Computed values

| compound | space group | case | functional | remark | result | experiment |
|---|---|---|---|---|---|---|
| monoclinic Na23In(CN2)12 | Cm | - | r²SCAN | - | optical dielectric constant calculated with r2SCAN 2.82 | - |
| tetragonal Ti3Pd5In | P4/mmm | - | r²SCAN | - | shear elastic modulus 29 GPa; modulus of elasticity 83 GPa | - |
| orthorhombic MgIn2Se2S2 | Imma | - | r²SCAN | - | optical dielectric constant calculated with r2SCAN 7.00 | - |
| L21 Cu2TiIn(111) slab | - | - | r²SCAN | - | work function 4.59 eV | - |
| Na3LiW2Mo4Se8 | P-1 | neutral Se vacancy, Se-rich | r²SCAN | - | formation enthalpy 3.50 eV | - |
| PrNiAs2 | P21/m | - | r²SCAN | - | average volume per atom 19.9 Å^3/atom | - |
| hexagonal KW19N30 | P-6 | - | r²SCAN | - | net magnetic moment μ 0.00 μ_B/atom | - |
| tetragonal MnCoPtSn | P4/nmm | - | r²SCAN | - | shear elastic modulus 52 GPa; modulus of elasticity 142 GPa | - |
| tetragonal ordered Cd0.5Zn0.5F2 | I41/a | - | r²SCAN | - | net magnetic moment μ 0.00 μ_B/atom | - |
| triclinic BiMg4Al5Te10 | P1 | - | r2SCAN+rVV10 | - | formation energy -0.67 eV/atom | - |
| tetragonal Sc5Hf2Ta3Os10(112) slab | I4/mmm | - | GGA-PBEsol | - | surface energy σ 3.26 J/m² | - |
| orthorhombic Ho2Pt | Pnma | - | GGA-PBEsol | 4f levels left out | computed band gap 0.00 eV | - |
| HfMnAs | Pnma | - | r²SCAN | - | net magnetic moment μ 0.00 μ_B/atom | - |
| tetragonal TiAuAl2(101) slab | P4/mmm | - | r²SCAN | - | surface energy σ 1.77 J/m² | - |
| monoclinic K3NaRu2O8 | C2/c | - | r²SCAN | - | formation energy -1.48 eV/atom | - |
| tetragonal Ru3Si | P4/mmm | - | r²SCAN | - | D_calc 10.59 g/cm³; decomposition energy (negative if stable) 77 meV/atom; cohesive energy 6.13 eV/atom; density of states at the Fermi level 0.61 per eV per atom | - |
| orthorhombic beryllium telluride (BeTe) | Pnnm | - | r2SCAN+rVV10 | - | average volume per atom 23.6 Å^3/atom | - |
| LuScO2 | R-3m | compare: mixture | RPBE against the same mixture relaxed again | - | ΔE_RPBE vs. competing-phase mixture 62 meV/atom | - |
| cubic MgRh2In | Fm-3m | - | r²SCAN | - | D_calc 9.20 g/cm³; cohesive energy 4.34 eV/atom; density of states at the Fermi level 0.321 per eV per atom | - |
| zinc-blende GeSi | F-43m | - | HSE | - | computed Eg^dir 2.54 eV; computed band-gap energy (incl. SOC) 1.03 eV | Si0.5Ge0.5 (alloy, amorphous): optical gap = 1.45 eV (film, hydrogenated a-Si,Ge:H, about 50 at.% Ge, glow discharge, Tauc plot) |
| RbTi2O4 | P-1 | - | r²SCAN | - | D_calc 4.15 g/cm³; decomposition energy (negative if stable) 20 meV/atom; cohesive energy 6.06 eV/atom | - |
| Mg11Be12Al3Si23P47 | P1 | - | LAK | - | formation energy -0.42 eV/atom | - |
| monoclinic Ba3LaPd4 | P21/m | - | r²SCAN | - | formation energy -0.64 eV/atom | - |
| trigonal LiMg3IrPtGa2 | P-3m1 | spin polarization neglected | r2SCAN+rVV10 | - | average volume per atom 16.9 Å^3/atom | - |
| monoclinic LiBi3O3SICl | P21/m | - | r2SCAN+rVV10 | - | shear elastic modulus 19 GPa; modulus of elasticity 49 GPa | - |
| orthorhombic In2Ga4S9 | Cmc21 | - | r2SCAN+rVV10 | - | average volume per atom 21.5 Å^3/atom | - |
| monoclinic hafnium tungstate (HfW2O8) | C2/c | - | r²SCAN | - | shear elastic modulus 42 GPa; modulus of elasticity 105 GPa | - |
| triclinic Sr7LaIr4Nb4O24 | P1 | - | r²SCAN | - | net magnetic moment μ 0.00 μ_B/atom | - |
| trigonal Hf9ZrInGa3C6Sb | P3m1 | - | r²SCAN | - | compression modulus 147 GPa | - |
| rhombohedral ZnHfZrN3 | R3m | neutral Zn vacancy (V_Zn) | r²SCAN | - | net magnetic moment of the vacancy supercell relative to the pristine supercell -0.62 μ_B | - |
| orthorhombic CoOs2Au2Al4 | Cmcm | - | r²SCAN | - | computed band gap 0.00 eV | - |
| YSbO3 | P21/c | - | r²SCAN | - | net magnetic moment μ 0.00 μ_B/atom | - |